First-principles data

r²SCAN+rVV10 predicts that the 119Sn nuclear gamma resonance (NGR) spectrum of RbSnSbSe3 (P21/m, no. 11) has an isomer shift against CaSnO3 or SnO2 (Sn) of 2.79 mm/s, a quadrupole splitting (Sn) of 0.92 mm/s, a field gradient Vzz (Sn) of -11.1 ×10²¹ V/m² and a field gradient's asymmetry (Sn) of 0.06.
DFT (r2SCAN) predicts that Li2Al2Si4O11(OH)2·H2O (P1) has an electrons per atom (filled shells, Al 3p) of 0.7, a band centre from the valence band top (filled shells, Al 3p) of -4.28 eV, an electrons per atom (filled shells, H 1s) of 0.3, a band centre from the valence band top (filled shells, H 1s) of -6.82 eV, an electrons per atom (filled shells, Si 3p) of 0.9 and a band centre from the valence band top (filled shells, Si 3p) of -4.85 eV.
DFT (r2SCAN) predicts that Mo5C2 (C2/c, no. 15) has a reflectance (450 nm) of 56 %, a reflectance (550 nm) of 56 %, a reflectance (633 nm) of 58 % and a reflectance (650 nm) of 58 %.
DFT (r2SCAN) gives yttrium orthosilicate (Y2SiO5) (Pnma, no. 62) a hole mass (along b) of 1.4 m_e and a hole mass (along c) of 5.0 m_e.
DFT (r2SCAN) predicts that NaLi2TlCl6 (R3, no. 146) has an energy above hull of 10 meV/atom, a cohesive energy of 3.00 eV/atom, a density of 3.33 g/cm³ and a formation energy with spin-orbit coupling of -1.582 eV/atom.
DFT (r2SCAN) predicts that BiMgF5 (C2/c, no. 15) has a nearest neighbours (Mg–F) of 1.94 Å and a nearest neighbours (Bi–F) of 2.21 Å.
DFT (r2SCAN) predicts that Ca2LaVN4 (Pmn21, no. 31) has a formation energy of -1.4 eV/atom.
r²SCAN shifted to the HSE06 gap gives Hg-1223 (Ba2Ca2Cu3HgO8) (P4/mmm, no. 123) a refractive index at long wavelengths of 2.41, an electronic permittivity of 5.82, a refractive index at 589 nm of 3.04, a birefringence at long wavelengths of 0.410, a birefringence at 589 nm of 1.137 and an onset of direct absorption at 1 per μm of 2.39 eV.
r²SCAN+rVV10 gives Zr2SbSe2 (R-3m, no. 166) a nearest neighbours (Zr–Se) of 2.70 Å and a nearest neighbours (Zr–Sb) of 2.91 Å.
DFT (r2SCAN) predicts that SrScPt2Zn2 (P-3m1, no. 164) has a shear modulus of 22.0 GPa, a Young's modulus of 60.5 GPa, a Poisson ratio of 0.37, a density of 8.81 g/cm³, a hydrostatic bulk modulus of 74.4 GPa and a universal anisotropy index of 0.73.
r²SCAN+rVV10 gives Cs3La3ZrSe8 (R-3m, no. 166) an electron effective mass of 0.74 m_e.
DFT (r2SCAN) gives Pd7SnAs2 (I4/mmm) a reflectance (450 nm) of 47 %, a reflectance (550 nm) of 57 %, a reflectance (633 nm) of 61 % and a reflectance (650 nm) of 62 %.